At the r²SCAN+SOC level, ReWS₂Se₂ (Cm, monoclinic) shows a D(E) averaged from about 0.2 eV below to about 0.2 eV above EF of 0.404 states/eV per atom.
According to r2SCAN, yttrium platinum borocarbide (YPt₂B₂C) (I4/mmm, tetragonal) has a D(E) averaged from about 0.2 eV below to about 0.2 eV above EF of 0.337 states/eV per atom, a ħω_p (directional average) of 5.271 eV, an in-plane Drude plasma frequency of 5.085 eV, a ħω_p,c of 5.625 eV, a ⟨ρλ⟩ (orientational average) of 11.99 10⁻¹⁶ Ω m² and a resistivity–mean free path product in the basal plane of 12.40 10⁻¹⁶ Ω m².
According to PBEsol, Ta5NbC4 (P4/m) has a D(E) averaged from about 0.2 eV below to about 0.2 eV above EF of 0.414 states/eV per atom.
At the PBEsol level, Pb2HgSTe2 (P-3m1) shows a D(E) averaged from about 0.2 eV below to about 0.2 eV above EF of 0.159 states/eV per atom.
At the HSE12 level, ZrNbSe2Te2 (P2/m) shows a D(E) averaged from about 0.2 eV below to about 0.2 eV above EF of 0.380 states/eV per atom.
According to HSE12s, CaSc₂Rh₃ (P4/mmm, tetragonal) (keeping the CaSc₂Pt₃ lattice) has a D(E) averaged from about 0.2 eV below to about 0.2 eV above EF of 0.339 states/eV per atom.
According to HSE06, V₂CGe MAX phase (strained +1.12% in shear between [11̄00] and [112̄0]) has a D(E) averaged from about 0.2 eV below to about 0.2 eV above EF of 0.411 states/eV per atom.
At the mBEEF level, Cu₂AsTe (P6̄m2, hexagonal) (keeping the Pd₂AsTe lattice) shows a D(E) averaged from about 0.2 eV below to about 0.2 eV above EF of 0.526 states/eV per atom and an average Fermi velocity of 7.200 10⁵ m/s.
According to optB86b-vdW, Cd4MgSe5 (R-3m) (on the lattice of Ca4MgSe5) has a D(E) averaged from about 0.2 eV below to about 0.2 eV above EF of 0.289 states/eV per atom.
At the optB86b-vdW level, WAu6Sn (P4/mmm) shows a D(E) averaged from about 0.2 eV below to about 0.2 eV above EF of 0.767 states/eV per atom.
According to r2SCAN, CdPd₅As (P4/mmm, tetragonal) has a D(E) averaged from about 0.2 eV below to about 0.2 eV above EF of 0.317 states/eV per atom.
According to rev-vdW-DF2, InGaBAlSb₄ (Pm, monoclinic) has a D(E) averaged from about 0.2 eV below to about 0.2 eV above EF of 0.054 states/eV per atom.
According to vdW-DF-C09, Hf₂MoN₃ (Immm, orthorhombic) has a D(E) averaged from about 0.2 eV below to about 0.2 eV above EF of 0.359 states/eV per atom.
At the SCAN level, AuBiOS (Cmme, orthorhombic) shows a D(E) averaged from about 0.2 eV below to about 0.2 eV above EF of 0.038 states/eV per atom.
At the HSE06 level, WCu₂Ni (P4/mmm, tetragonal) (keeping the WRu₂Ni lattice) shows a D(E) averaged from about 0.2 eV below to about 0.2 eV above EF of 0.345 states/eV per atom, a DOS spin polarization near EF of -44.24 % and a highest spin moment of any atom of 1.347 μB.
At the PBEsol level, ZrNiCuZn (F4̄3m, cubic) (keeping the TiNiCuZn lattice) shows a D(E) averaged from about 0.2 eV below to about 0.2 eV above EF of 0.747 states/eV per atom, an average Fermi velocity of 3.396 10⁵ m/s, a highest spin moment of any atom of 0.000 μB, a ħω_p (directional average) of 4.399 eV and a ⟨ρλ⟩ (orientational average) of 9.674 10⁻¹⁶ Ω m².